First-principles data

ZrTi2PdN (P4/mmm)
functional: r²SCAN
plasma energy: 3.41 eV
√⟨v_F²⟩: 3.40 ×10⁵ m/s
ρ_0λ product: 16.1 ×10⁻¹⁶ Ω m²
lowest plasma frequency ω_p: 3.37 eV
largest principal value of ω_p: 3.49 eV
figure of merit ρλ along the optimal transport axis: 15.9 ×10⁻¹⁶ Ω m²

Zr2Ru6B (Fm-3m)
functional: r²SCAN
plasma energy: 4.97 eV
√⟨v_F²⟩: 3.79 ×10⁵ m/s
ρ_0λ product: 8.69 ×10⁻¹⁶ Ω m²

LaNbSi (I4/mmm)
functional: r²SCAN
plasma energy: 2.77 eV
√⟨v_F²⟩: 3.40 ×10⁵ m/s
ρ_0λ product: 24.1 ×10⁻¹⁶ Ω m²
lowest plasma frequency ω_p: 1.52 eV
largest principal value of ω_p: 3.21 eV
figure of merit ρλ along the optimal transport axis: 18.5 ×10⁻¹⁶ Ω m²

Bi2CuZrS5 (Cmc21)
functional: r²SCAN+rVV10
plasma energy: 1.87 eV
√⟨v_F²⟩: 3.62 ×10⁵ m/s
ρ_0λ product: 55.1 ×10⁻¹⁶ Ω m²
lowest plasma frequency ω_p: 0.93 eV
largest principal value of ω_p: 2.75 eV
figure of merit ρλ along the optimal transport axis: 26.4 ×10⁻¹⁶ Ω m²

Y6GeTe5 (C2/m)
functional: r²SCAN+rVV10
plasma energy: 3.49 eV
√⟨v_F²⟩: 5.41 ×10⁵ m/s
ρ_0λ product: 22.8 ×10⁻¹⁶ Ω m²
lowest plasma frequency ω_p: 3.32 eV
largest principal value of ω_p: 3.58 eV
figure of merit ρλ along the optimal transport axis: 21.4 ×10⁻¹⁶ Ω m²

MgAg14Sn (P4/mmm)
functional: r²SCAN
plasma energy: 6.54 eV
√⟨v_F²⟩: 10.5 ×10⁵ m/s
ρ_0λ product: 13.0 ×10⁻¹⁶ Ω m²
lowest plasma frequency ω_p: 6.47 eV
largest principal value of ω_p: 6.67 eV
figure of merit ρλ along the optimal transport axis: 12.9 ×10⁻¹⁶ Ω m²

Cm3P2S (Immm)
functional: r²SCAN
plasma energy: 3.18 eV
√⟨v_F²⟩: 5.87 ×10⁵ m/s
ρ_0λ product: 29.4 ×10⁻¹⁶ Ω m²
lowest plasma frequency ω_p: 2.36 eV
largest principal value of ω_p: 3.59 eV
figure of merit ρλ along the optimal transport axis: 23.5 ×10⁻¹⁶ Ω m²

YbZr2H7 (I4mm)
functional: r²SCAN
plasma energy: 2.70 eV
√⟨v_F²⟩: 5.25 ×10⁵ m/s
ρ_0λ product: 36.8 ×10⁻¹⁶ Ω m²
lowest plasma frequency ω_p: 0.56 eV
largest principal value of ω_p: 3.29 eV
figure of merit ρλ along the optimal transport axis: 25.3 ×10⁻¹⁶ Ω m²

Hf4AlSi4 (C2/m)
functional: r²SCAN
plasma energy: 3.38 eV
√⟨v_F²⟩: 4.29 ×10⁵ m/s
ρ_0λ product: 19.7 ×10⁻¹⁶ Ω m²
lowest plasma frequency ω_p: 3.03 eV
largest principal value of ω_p: 3.84 eV
figure of merit ρλ along the optimal transport axis: 16.0 ×10⁻¹⁶ Ω m²

Sc5HfPd6 (Immm)
functional: r²SCAN
plasma energy: 5.75 eV
√⟨v_F²⟩: 5.93 ×10⁵ m/s
ρ_0λ product: 9.28 ×10⁻¹⁶ Ω m²
lowest plasma frequency ω_p: 5.40 eV
largest principal value of ω_p: 5.98 eV
figure of merit ρλ along the optimal transport axis: 8.60 ×10⁻¹⁶ Ω m²

RuPt7 (Fm-3m)
functional: r²SCAN
plasma energy: 4.76 eV
√⟨v_F²⟩: 2.95 ×10⁵ m/s
ρ_0λ product: 7.16 ×10⁻¹⁶ Ω m²

BaSrCa2Au (P4/mmm)
functional: r²SCAN
plasma energy: 2.72 eV
√⟨v_F²⟩: 4.09 ×10⁵ m/s
ρ_0λ product: 28.7 ×10⁻¹⁶ Ω m²
lowest plasma frequency ω_p: 2.71 eV
largest principal value of ω_p: 2.74 eV
figure of merit ρλ along the optimal transport axis: 28.1 ×10⁻¹⁶ Ω m²